formula; system; method; remark; result
subsurface interstitial N under the Si-terminated hexagonal MoSi2(10-11) surface; the most weakly bound atom of an adsorbed layer of 9.8 N atoms/nm² (7 per cell), with the others left on the surface, most stable site up to 2.15 Å deep; rev-vdW-DF2; "the layer reconstructs the surface, and other reconstructions may be lower; a whole plane shifted sideways, so it may depend on the slab's size"; "maximum displacement of a substrate atom due to all N atoms in the supercell 1.88 Å; E_strain of the host lattice (whole cell, due to all N atoms) 5.48 eV"
the transition state for diffusion of N into the Al/Ru-terminated RuAl(110) surface; 1.3 N atoms/nm², between its most stable site on the surface and that up to 2.15 Å deep; rev-vdW-DF2; -; "Δr_max (host atoms) 0.84 Å; host-lattice strain energy 1.54 eV"
subsurface interstitial S under the Si-terminated ZrSi2(021) surface; axes c < a < b, 1.6 S atoms/nm², most stable site 2.58 to 5.16 Å deep; rev-vdW-DF2; metastable, as a structure with a displaced host atom lies over 1 eV lower; "Δr_max (host atoms) 0.52 Å; host-lattice strain energy 1.93 eV"
C* on Sc-terminated ScSi(010); axes c < a < b, 1.7×10¹⁴ C atoms/cm², most stable site; rev-vdW-DF2; -; "Δr_max (host atoms) 0.27 Å; host-lattice strain energy 0.48 eV"
B* on Si-terminated NiSi₂(111); 2.0 B/nm², most stable site; rev-vdW-DF2; -; "Δr_max (host atoms) 0.44 Å; host-lattice strain energy 1.18 eV"
P at a subsurface interstitial site of Mo(100); 1.3 × 10¹⁴ P atoms/cm², most stable position in the 2.15–4.3 Å depth range; rev-vdW-DF2; -; "Δr_max (host atoms) 0.91 Å; host-lattice strain energy 3.78 eV"